Calculated properties

Crystal & Symmetry & Case & Theory & Remark & Result \\
\hline
anatase TiO$_{2}$ co-doped with 1 Bi and 1 Ta on Ti sites per 16 formula units & - & most stable configuration found, fully relaxed cell, P1 symmetry & r²SCAN+rVV10 & not checked against measurements & mean bond length of Ti 1.942 Å; effective coordination number of Ti 5.7; mean bond length of Bi 2.249 Å; effective coordination number of Bi 5.8; mean bond length of Ta 1.979 Å; effective coordination number of Ta 5.9 \\
reaction [Fe(C$_{3}$H$_{4}$N$_{2}$)(H$_{2}$O)$_{5}$]²⁺ + C$_{3}$H$_{4}$N$_{2}$ ⇌ [Fe(C$_{3}$H$_{4}$N$_{2}$)$_{2}$(H$_{2}$O)$_{4}$]²⁺ + H$_{2}$O in aqueous solution & - & ligand, in any protonation state: imidazole & r²SCAN-D4/SMD//B3LYP-D4 with no outer waters & the same calculation in ωB97M-V/SMD missed its lab check; the method's mean absolute error on like measurements is 10.1 log units & log10 of the binding constant at 25 °C 2.7 \\
a shorted capacitor of tetragonal (P4mm) KNbO3 (001) between Co-ended CoAl(001) electrodes & - & 16 cation planes thick, ending in NbO2 below and KO above, CsCl-type CoAl strained to fit the film, abrupt single-domain model, polarized toward the top interface, reached by spontaneous reversal from the opposite polarity & r²SCAN+rVV10 & not checked against measurements; sensitive to the k-mesh; carriers spilled into the film in r2SCAN+rVV10, so barriers and fields reflect a pinned band edge, not the interface & out-of-plane electric field in the film (negative if it opposes the polarization) -1.9 MV/cm \\
Mn interstitial in hydrogenated amorphous silicon nitride (a-SiN:H, 20 at.% H) & - & defect charge +2, energetically preferred site of each cell, arithmetic mean over cells & r2SCAN meta-GGA & this method missed its lab check; the glass is a bond-switching model; the guest binds to a flaw of the glass in some cells & distance from Mn to its nearest atom 2.06 Å \\
indium(III) phosphide (InP) & - & antisite In on the P sublattice (In$_{\mathrm{P}}$), spin state with total moment 1 μB for defect charge -1 and 0 μB for defect charge -2 & HISS & such values missed their lab check & relaxation energy (charge -1, from the geometry of charge -2) 0.26 eV; Huang Rhys factor (charge -1, from the geometry of charge -2) 16; effective phonon energy (charge -1, along the -1/-2 configuration coordinate) 15 meV; relaxation energy (charge -2, from the geometry of charge -1) 0.29 eV; Huang Rhys factor (charge -2, from the geometry of charge -1) 16; effective phonon energy (charge -2, along the -1/-2 configuration coordinate) 17 meV \\
magnesia (MgO) & - & Li–H defect pair (Li$_{\mathrm{Mg}}$–H$_{\mathrm{i}}$), charge state -1, total spin 1/2, approximate point group C3v & DD-PBE0 on HSE06 geometries & this charge is never the stable one & net spin on all the H atoms 0.54 electrons; net spin on all the Li atoms 0.01 electrons; net spin on all the Mg atoms 0.02 electrons; net spin on all the O atoms 0.43 electrons \\
the gas-phase silylation Rh(MeCp)(chd) + SiH4 → Rh(SiH3)(chd) + MeCpH & - & MeCpH: 1-methylcyclopentadiene, chd: 1,3-cyclohexadiene & ωB97X-D3(BJ) & - & Rh-C distance (reacting bond in the first reactant) 2.20 Å; Rh-C Mayer bond order (reacting bond in the first reactant) 1.85; Hirshfeld charge on the Rh in the first reactant 0.33 e; H-Si distance (reacting bond in the second reactant) 1.48 Å; H-Si Mayer bond order (reacting bond in the second reactant) 0.96 \\
B on Si's site with added H near the interface of nitrided SiO2 on the polar faces of 4H-SiC & - & depth 3.7 Å into 4H-SiC measured from interface 1, the (0001) Si face of 4H-SiC facing nitrided SiO$_{2}$ & TASK & one site in one model; one charge is only metastable; the same calculation in HSE06 missed its lab check & transition level above valence band of 4H-SiC (0/-1) 3.31 eV \\
amorphous In-Ga-Zn oxide (In:Ga:Zn = 1:4:1) & - & Ga atom (bonded to 5 O; 2.92 Å from the defect) at an O vacancy holding one H (charge +1; as H on metal; the missing O was bonded to 2 Ga; nearest metals Ga at 1.8 Å, Ga at 2.4 Å, Zn at 2.7 Å, Ga at 2.9 Å and Zn at 3.0 Å) & LAK on r²SCAN geometries & such values missed their lab check; a learned potential made the glass & quadrupole coupling C_Q of ⁷¹Ga -29.0 MHz \\
PSG with a 1:8 P:Si atomic ratio (modeled as Si$_{32}$P$_{4}$O$_{74}$) & - & reaction P=O + HCl → P(Cl)-OH of one molecule with one P=O bond, d(P=O) = 1.45 Å, bond selected for a low-lying TS and product, attacked P 4-fold coordinated by O, double-bonded O 1-fold coordinated by P & r²SCAN on r²SCAN+rVV10 geometries & not checked against measurements; the glass is a bond-switching model & energy of the molecule beside the bond before it reacts (relative to the free gas and the empty glass) 1.13 eV \\
reaction AlH3(N(CH3)3)* → AlH2(N(CH3)3)* + H* on Al/Rh-terminated RhAl(110) precovered with 15.8 Al per nm² & - & supercell area of 1.01 nm² & harmonic transition-state theory on RPBE//rev-vdW-DF2 & the surface itself rearranges; an adsorbed state may be short-lived; the barrier may be too high, as the path starts above the reactants' lowest state; may be too fast, as any rise to the separated fragments isn't counted & log10 of the forward rate constant in s⁻¹ (200 °C) 7.1; log10 of the forward rate constant in s⁻¹ (300 °C) 8.1; log10 of the forward rate constant in s⁻¹ (400 °C) 8.7 \\
amorphous indium-gallium oxide (1:5 In:Ga) & - & O atom (neighbours Ga at 1.91 Å (which has 5 O), Ga at 2.02 Å (5 O), In at 2.05 Å (6 O), In at 2.23 Å (6 O)), defect-free, melt-quenched sample 3, broadened by 1 eV, energy scale aligned to the experimental peak of ZnO & LAK with a full core hole on r²SCAN geometries & such values missed their lab check; a learned potential made the glass & onset of the O K-edge absorption (where the cross-section reaches 0.25 Mb) 532.51 eV; centroid of the O K-edge absorption (over 528 to 548 eV) 538.86 eV; peak energy of the O K-edge absorption (1st of 3 peaks) 534.4 eV; peak energy of the O K-edge absorption (2nd of 3 peaks) 537.7 eV; peak energy of the O K-edge absorption (3rd of 3 peaks) 539.9 eV \\
gallium(III) nitride (GaN) & - & S–H defect pair (S$_{\mathrm{N}}$–H$_{\mathrm{i}}$), total magnetization (μB): 1 for q = +1, 0 for q = 0, metastable minimum for q = +1 & DD-r²SCAN & one charge is never the lowest (negative U); the pair isn't bound at some charges; such barriers missed their lab check, and real ones can be far lower & Marcus capture barrier (electron capture at charge +1) 0.38 eV; classical capture barrier from the configuration-coordinate curves (hole capture at charge 0) 0.25 eV; Marcus capture barrier (hole capture at charge 0) 0.07 eV \\
regular Si-Si bond with added H and F near the interface of SiO2 on Si0.75Ge0.25(001) strained to Si & - & depth in Si$_{0.75}$Ge$_{0.25}$ = 1.6 Å, relative to interface 1 & HSE06 hybrid DFT & one site in one model; not checked against measurements & binding energy (positive if bound) relative to a free H atom and a free F atom (charge +1 before and after) 7.32 eV \\
monoclinic hafnia & - & C–S defect pair (C$_{\mathrm{O}}$–S$_{\mathrm{O}}$), charge +1, spin 1/2, on the O site with 3 Hf at a mean 2.08 Å and the O site with 3 Hf at a mean 2.08 Å, about C1 symmetry, nucleus: Hf with 6 O at 2.04 to 2.23 Å and 1 C at 2.37 Å, 2.37 Å from the atom with the most spin & r²SCAN on HSE06 geometries & - & net spin on the atom (in its Voronoi cell) 0.041 electrons \\
Co & Fm-3m & solute Al on the (111) surface, unreconstructed, with the B step (close-packed, with a triangular microfacet), on the vicinal (332) surface with terraces 11.3 Å wide, one Al per 7.3 Å of step, with Al in place of a top-layer Co atom in the terrace's middle & r²SCAN+rVV10 on rescaled PBEsol geometries & - & magnetic moment of Al 0.1 μB \\
ScAl$_{7}$N$_{8}$ & Cm, monoclinic & Pd interstitial (Pd$_{\mathrm{i}}$), chemically ordered alloy & r2SCAN meta-GGA & the spin is unsure; a lower state may be missing & unpaired electrons (charge -2) 0.0; local moment on the Pd atom (charge +3, in its PAW sphere) 0.36 μB; local moment on the Pd atom (charge +2, in its PAW sphere) 0.91 μB; local moment on the Pd atom (charge +1, in its PAW sphere) 0.48 μB; local moment on the Pd atom (charge -1, in its PAW sphere) 0.20 μB \\
ruthenium metal (Ru) & P6$_{3}$/mmc, hexagonal & randomly distributed substitutional Rh on Ru sites, 6.2 defects per 100 lattice sites & DFT (PBEsol) & - & density of states at the Fermi level 0.91 states/(eV atom) \\
the gas-phase dissociative ionization e⁻ + Pd(NH2)(hfac) → Pd(NH2)⁺ + hfac + 2 e⁻ & - & hfac: hexafluoroacetylacetonato & ωB97M-V//ωB97X-D3(BJ) & not checked against measurements & thermochemical threshold energy at 0 K 10.79 eV \\
reaction H$_{2}$* → 2 H* on Al/Ni-terminated NiAl(110) precovered with 8.5 CH$_{3}$ per nm² & - & supercell area of 0.94 nm² & harmonic transition-state theory on optB88-vdW//rev-vdW-DF2 & the same calculation in rev-vdW-DF2 missed its lab check on clean surfaces' barriers; DFT didn't follow the whole path & log10 of the forward rate constant in s⁻¹ (200 °C) 0.2; log10 of the forward rate constant in s⁻¹ (300 °C) 1.9; log10 of the forward rate constant in s⁻¹ (400 °C) 3.1; log10 of the backward rate constant in s⁻¹ (300 °C, per site at unit coverages) 2.9; log10 of the reaction probability per collision from the gas (300 °C, if the layer doesn't block it) -9.6 \\
low-cristobalite SiO$_{2}$(101) carrying 4.9 single (Q³) SiOH groups per 100 Å² & - & reaction Y-O-H* + Sn(NMe2)4 → Y-O-Sn(NMe2)3* + HNMe2 (next cycle's ligand exchange; following O-H* + YCp3 → O-Y(C5H5)2* + CpH and then O-Y(C5H5)2* + H2O → O-Y(C5H5)(OH)* + CpH and then O-Y(C5H5)(OH)* + H2O → O-Y(OH)2* + CpH; the grafted Y is bonded to three O and one OH of the surface), cell area 1.63 nm² & r²SCAN+rVV10 & this method missed its lab check on barriers; a barrierless path may exist; a surface group had already gained or lost an atom, unlike in the equation; the starting fragment isn't quite the equation's & activation barrier (from the adsorbed state) 0.34 eV; transition-state energy (relative to the separated reactants) -1.61 eV; reverse barrier (from the adsorbed products) 1.16 eV; overall barrier (largest rise from any state to a later one, desorption included) 1.12 eV \\
MgF$_{2}$ (110) & - & reaction Mg(Me2amd)* + F* + H(Me2amd)(g) → Mg(Me2amd)2* + HF(g) (Me2amd = N,N'-dimethylacetamidinate) at a top Mg atom (originally bonded to 5 F), 1.58 nm² supercell & r²SCAN+rVV10 & not checked against measurements; a state may be metastable; crowded by its periodic images & reaction energy of the ligand's uptake 1.82 eV \\
Si vacancy with added 2 H near the interface of HfO2/SiO2 on Si(001) & - & 3.0 Å into the silicon from its upper (001) interface with SiO$_{2}$ (interface 1) & HISS & one site in one model; a nearby site is lower; a lower state of another sort isn't counted; not checked against measurements & binding energy (positive if bound) relative to 2 free H atoms (charge +1 before and after) 6.48 eV; binding energy (positive if bound) relative to 2 free H atoms (charge 0 before and after) 6.70 eV; binding energy (positive if bound) relative to 2 free H atoms (charge -1 before and after) 6.31 eV; binding energy (positive if bound) relative to 2 free H atoms (Fermi level at the VBM of Si) 6.48 eV; binding energy (positive if bound) relative to 2 free H atoms (Fermi level at mid-gap of Si) 6.70 eV; binding energy (positive if bound) relative to 2 free H atoms (Fermi level at the CBM of Si) 6.31 eV \\
aluminum nitride (AlN) & - & Mg–vacancy defect pair (Mg$_{\mathrm{Al}}$–v$_{\mathrm{Al}}$), charge -1, spin 3/2, about Cs symmetry, nucleus: Mg with 4 N at 2.00 to 2.03 Å, part of the defect, 2.02 Å from the atom with the most spin & DD-PBE0 on HSE06 geometries & the sign means little, as η is near 1 & quadrupole coupling eQVzz/h of ²⁵Mg -3.79 MHz \\